Simulation summary

Formula, Space group, Case, Method, Remark, Result
tetragonal Mn2IrRh2PtGa2, P-4m2, -, WC, -, density of states within about 0.4 eV of the Fermi level 0.401 states/eV per atom; spin polarisation near the Fermi level 33.11 %; largest spin moment on one atom 3.554 μB
tetragonal LaRh2PtB, P4/mmm, "neutral nitrogen in an interstitial position, 30-atom simulation cell", optB88-vdW, -, density of states within about 0.4 eV of the Fermi level 0.295 states/eV per atom
perovskite InCrO3, -, "(100) face, t_film = 10.7 Å", optB88-vdW, not the ground state, largest spin moment on one atom 2.754 μB
defect chalcopyrite ZnGa2Se4, -, "copper replacing zinc, 1 out of 5", DFT (r2SCAN), -, substitution energy 1.79 eV
tetragonal La2Pd4AgSi3, P-4m2, "antimony replacing silicon (4-fold site), 1 out of 12", r2SCAN+SOC, -, substitution energy -0.72 eV
hexagonal Hf4AuZnC2, P-6m2, "boron replacing carbon, 1 out of 8", DFT (r2SCAN), -, density of states within about 0.4 eV of the Fermi level 0.566 states/eV per atom
monoclinic ZrAsS, C2/m, "neutral vacant sulfur site, 30-atom simulation cell", hybrid DFT (HSE06), -, density of states within about 0.4 eV of the Fermi level 0.159 states/eV per atom
triclinic TaMo3Se6Te2, P1, -, HISS, -, density of states within about 0.4 eV of the Fermi level 0.277 states/eV per atom
triclinic Hf3Sn2Se5Te5, P1, -, rev-vdW-DF2, -, density of states within about 0.4 eV of the Fermi level 0.232 states/eV per atom
rhombohedral SrAu3, R-3m, "(11-20) face, t_film = 9.3 Å", DFT (LDA), -, density of states within about 0.2 eV of the Fermi level 0.292 states/eV per atom
tetragonal Ca2Rh4InSb3, P-4m2, "neutral vacant antimony site (4-fold site), 30-atom simulation cell", BEEF-vdW, -, density of states within about 0.4 eV of the Fermi level 0.606 states/eV per atom
CoV2S4, C2/m, -, DFT-PBEsol, -, density of states within about 0.4 eV of the Fermi level 0.634 states/eV per atom; shear modulus (Hill average) 90.29 GPa; Young's modulus (Hill average) 220.6 GPa; Poisson's ratio (Hill average) 0.222; longitudinal speed of sound in a polycrystal 7.092 km/s; transverse speed of sound in a polycrystal 4.242 km/s